Simulation summary

In experiments on Cr2N (P-31m), the work function is 3.45 eV (film, 298 K, ion-plasma coating on steel, glow-discharge cleaned, contact potential difference). We ran DFT (PBEsol) on the (10-10) surface of hexagonal Cr2N (4.1 Å film) and found that its electron work function is 4.29 eV. We ran DFT (PBEsol) on the (001) surface of SnZrHf (space group P4/nmm, #129) (7.9 Å film) and found that its electron work function is 3.74 eV. We ran DFT (r2SCAN) on the (100) surface of GaCo4Mn3 (space group I4/mmm, #139) (6.0 Å film) and found that its electron work function is 4.50 eV. When the (11-20) surface of PdAl4Si (space group R-3m) (8.5 Å film) is calculated with hybrid DFT (HSE06), the electron work function is 4.45 eV. When the (10-11) surface of Ir2CaO6 (space group P-31m, #162) (9.9 Å film) is calculated with DFT (PBEsol), the electron work function is 5.24 eV. We ran DFT (r2SCAN) on the (11-20) surface of Al6Ag (space group R-3m, #166) (5.7 Å film) and found that its electron work function is 4.23 eV. When a (100) film of Y8Ag2Ga (about 8 Å thick (on the ordered crystal's own axes), with Cu for the outermost Ag) is calculated with mBEEF, the electron work function is 3.14 eV. We ran DFT (r2SCAN) on a (100)-oriented film of InAg5Au4 (about 7 Å thick (on the ordered crystal's own axes), with Pt for the outermost Ag) (remark: doubtful) and found that its electron work function is 4.99 eV. We ran hybrid DFT (HSE06) on the (100) surface of Fe3Co (space group P4/nmm) (8.4 Å film) and found that its electron work function is 3.47 eV. We ran DFT (PBEsol) on the (010) surface of WSi2C3 (space group Imm2, #44) (14.3 Å film) and found that its electron work function is 5.28 eV. We ran DFT-LDA on the (001) surface of Nb2MgS4 (space group Pnnm, #58) (6.7 Å film) and found that its electron work function is 4.46 eV. We ran hybrid DFT (HSE06) on the (010) surface of In2PdSr2 (space group C2/m, #12) (8.8 Å film) and found that its electron work function is 3.13 eV.